Relaxed structures from a DFT study of NbN (Fm-3m); in hydrostatic tension

They can include metastable forms, forms that only their symmetry keeps from distorting, and reference structures, such as a clean host or a free molecule. Many lattices were held, and may come from another functional.

The crystal (NbN), relaxed in r2SCAN with its hydrostatic tensile strain held at 0.8%:
{"group": "Fm-3m", "cell": {"a": 4.446}, "sites": [["N", "4b", 0, 0, 0.5], ["Nb", "4a", 0, 0, 0]]}

The crystal (NbN), relaxed in r2SCAN with its hydrostatic tensile strain held at 2%:
{"group": "Fm-3m", "cell": {"a": 4.499}, "sites": [["N", "4b", 0, 0, 0.5], ["Nb", "4a", 0, 0, 0]]}

The crystal (NbN), relaxed in r2SCAN with its hydrostatic tensile strain held at 4%:
{"group": "Fm-3m", "cell": {"a": 4.588}, "sites": [["N", "4b", 0, 0, 0.5], ["Nb", "4a", 0, 0, 0]]}

The crystal (NbN), relaxed in r2SCAN with its hydrostatic tensile strain held at 6%:
{"group": "Fm-3m", "cell": {"a": 4.676}, "sites": [["N", "4b", 0, 0, 0.5], ["Nb", "4a", 0, 0, 0]]}

The crystal (NbN), relaxed in r2SCAN with its hydrostatic tensile strain held at 8%:
{"group": "Fm-3m", "cell": {"a": 4.764}, "sites": [["N", "4b", 0, 0, 0.5], ["Nb", "4a", 0, 0, 0]]}

The crystal (NbN), relaxed in r2SCAN with its hydrostatic tensile strain held at 10%:
{"group": "Fm-3m", "cell": {"a": 4.852}, "sites": [["N", "4b", 0, 0, 0.5], ["Nb", "4a", 0, 0, 0]]}

The crystal (NbN), relaxed in r2SCAN with its hydrostatic tensile strain held at 12%:
{"group": "Fm-3m", "cell": {"a": 4.941}, "sites": [["N", "4b", 0, 0, 0.5], ["Nb", "4a", 0, 0, 0]]}

The crystal (NbN), relaxed in r2SCAN with its hydrostatic tensile strain held at 14%:
{"group": "Fm-3m", "cell": {"a": 5.029}, "sites": [["N", "4b", 0, 0, 0.5], ["Nb", "4a", 0, 0, 0]]}

The crystal (NbN), relaxed in r2SCAN with its hydrostatic tensile strain held at 16%:
{"group": "Fm-3m", "cell": {"a": 5.117}, "sites": [["N", "4b", 0, 0, 0.5], ["Nb", "4a", 0, 0, 0]]}

The crystal (NbN), relaxed in r2SCAN with its hydrostatic tensile strain held at 18%:
{"group": "Fm-3m", "cell": {"a": 5.205}, "sites": [["N", "4b", 0, 0, 0.5], ["Nb", "4a", 0, 0, 0]]}

The crystal (NbN), relaxed in r2SCAN with its hydrostatic tensile strain held at 20%:
{"group": "Fm-3m", "cell": {"a": 5.293}, "sites": [["N", "4b", 0, 0, 0.5], ["Nb", "4a", 0, 0, 0]]}

The crystal (NbN), relaxed in PBEsol with its hydrostatic tensile strain held at 0.8%:
{"group": "Fm-3m", "cell": {"a": 4.416}, "sites": [["N", "4a", 0, 0, 0], ["Nb", "4b", 0, 0, 0.5]]}

The crystal (NbN), relaxed in PBEsol with its hydrostatic tensile strain held at 2%:
{"group": "Fm-3m", "cell": {"a": 4.468}, "sites": [["N", "4a", 0, 0, 0], ["Nb", "4b", 0, 0, 0.5]]}

The crystal (NbN), relaxed in PBEsol with its hydrostatic tensile strain held at 4%:
{"group": "Fm-3m", "cell": {"a": 4.556}, "sites": [["N", "4a", 0, 0, 0], ["Nb", "4b", 0, 0, 0.5]]}

The crystal (NbN), relaxed in PBEsol with its hydrostatic tensile strain held at 6%:
{"group": "Fm-3m", "cell": {"a": 4.643}, "sites": [["N", "4a", 0, 0, 0], ["Nb", "4b", 0, 0, 0.5]]}

The crystal (NbN), relaxed in PBEsol with its hydrostatic tensile strain held at 8%:
{"group": "Fm-3m", "cell": {"a": 4.731}, "sites": [["N", "4a", 0, 0, 0], ["Nb", "4b", 0, 0, 0.5]]}

The crystal (NbN), relaxed in PBEsol with its hydrostatic tensile strain held at 10%:
{"group": "Fm-3m", "cell": {"a": 4.819}, "sites": [["N", "4a", 0, 0, 0], ["Nb", "4b", 0, 0, 0.5]]}

The crystal (NbN), relaxed in PBEsol with its hydrostatic tensile strain held at 12%:
{"group": "Fm-3m", "cell": {"a": 4.906}, "sites": [["N", "4a", 0, 0, 0], ["Nb", "4b", 0, 0, 0.5]]}

The crystal (NbN), relaxed in PBEsol with its hydrostatic tensile strain held at 14%:
{"group": "Fm-3m", "cell": {"a": 4.994}, "sites": [["N", "4a", 0, 0, 0], ["Nb", "4b", 0, 0, 0.5]]}

The crystal (NbN), relaxed in PBEsol with its hydrostatic tensile strain held at 16%:
{"group": "Fm-3m", "cell": {"a": 5.081}, "sites": [["N", "4a", 0, 0, 0], ["Nb", "4b", 0, 0, 0.5]]}

The crystal (NbN), relaxed in PBEsol with its hydrostatic tensile strain held at 18%:
{"group": "Fm-3m", "cell": {"a": 5.169}, "sites": [["N", "4a", 0, 0, 0], ["Nb", "4b", 0, 0, 0.5]]}

The crystal (NbN), relaxed in PBEsol with its hydrostatic tensile strain held at 20%:
{"group": "Fm-3m", "cell": {"a": 5.257}, "sites": [["N", "4a", 0, 0, 0], ["Nb", "4b", 0, 0, 0.5]]}

The crystal (NbN), relaxed in RPBE with its hydrostatic tensile strain held at 0.8%:
{"group": "Fm-3m", "cell": {"a": 4.477}, "sites": [["N", "4b", 0, 0, 0.5], ["Nb", "4a", 0, 0, 0]]}

The crystal (NbN), relaxed in RPBE with its hydrostatic tensile strain held at 2%:
{"group": "Fm-3m", "cell": {"a": 4.531}, "sites": [["N", "4b", 0, 0, 0.5], ["Nb", "4a", 0, 0, 0]]}

The crystal (NbN), relaxed in RPBE with its hydrostatic tensile strain held at 4%:
{"group": "Fm-3m", "cell": {"a": 4.62}, "sites": [["N", "4b", 0, 0, 0.5], ["Nb", "4a", 0, 0, 0]]}

The crystal (NbN), relaxed in RPBE with its hydrostatic tensile strain held at 6%:
{"group": "Fm-3m", "cell": {"a": 4.708}, "sites": [["N", "4b", 0, 0, 0.5], ["Nb", "4a", 0, 0, 0]]}

The crystal (NbN), relaxed in RPBE with its hydrostatic tensile strain held at 8%:
{"group": "Fm-3m", "cell": {"a": 4.797}, "sites": [["N", "4b", 0, 0, 0.5], ["Nb", "4a", 0, 0, 0]]}

The crystal (NbN), relaxed in RPBE with its hydrostatic tensile strain held at 10%:
{"group": "Fm-3m", "cell": {"a": 4.886}, "sites": [["N", "4b", 0, 0, 0.5], ["Nb", "4a", 0, 0, 0]]}

The crystal (NbN), relaxed in RPBE with its hydrostatic tensile strain held at 12%:
{"group": "Fm-3m", "cell": {"a": 4.975}, "sites": [["N", "4b", 0, 0, 0.5], ["Nb", "4a", 0, 0, 0]]}

The crystal (NbN), relaxed in RPBE with its hydrostatic tensile strain held at 14%:
{"group": "Fm-3m", "cell": {"a": 5.064}, "sites": [["N", "4b", 0, 0, 0.5], ["Nb", "4a", 0, 0, 0]]}

The crystal (NbN), relaxed in RPBE with its hydrostatic tensile strain held at 16%:
{"group": "Fm-3m", "cell": {"a": 5.153}, "sites": [["N", "4b", 0, 0, 0.5], ["Nb", "4a", 0, 0, 0]]}

The crystal (NbN), relaxed in RPBE with its hydrostatic tensile strain held at 18%:
{"group": "Fm-3m", "cell": {"a": 5.241}, "sites": [["N", "4b", 0, 0, 0.5], ["Nb", "4a", 0, 0, 0]]}

The crystal (NbN), relaxed in RPBE with its hydrostatic tensile strain held at 20%:
{"group": "Fm-3m", "cell": {"a": 5.33}, "sites": [["N", "4b", 0, 0, 0.5], ["Nb", "4a", 0, 0, 0]]}
